Within rev-vdW-DF2, the reaction Al(CH3)2(Cp)* → Al(CH3)(Cp)* + CH3* on Al-terminated θ-CuAl2(001) (remark: this method puts whole depositions too far uphill; a bond is so stretched that an adsorbate may be little more than its pieces) is found to have a reaction energy with each species adsorbed separately of -0.23 eV.
Within r2SCAN+rVV10//rev-vdW-DF2, the surface reaction Ni(cyclo[C(CHCH3)CHCHCHCH])(ads) → Ni(ads) + cyclo[C(CHCH3)CHCHCHCH](ads) on NiSi2(111) (Si termination) (remark: this method puts whole depositions too far uphill; a bond is so stretched that an adsorbate may be little more than its pieces) is found to have a reaction energy with each species adsorbed separately of 0.06 eV.
the conversion of adsorbed CHCHO and adsorbed oxygen into adsorbed CHCO and adsorbed OH on W(110) was studied in optB88-vdW//rev-vdW-DF2 (remark: not checked against measurements), where its reaction energy with each species adsorbed separately equals 0.73 eV.
the surface step AlH2(N(CH3)3)* → AlH(N(CH3)3)* + H* on the Rh(111) surface was studied in r2SCAN+rVV10//rev-vdW-DF2 (remark: this method puts whole depositions too far uphill; the slab's lower magnetic state isn't used), where its reaction energy with each species adsorbed separately equals -0.04 eV.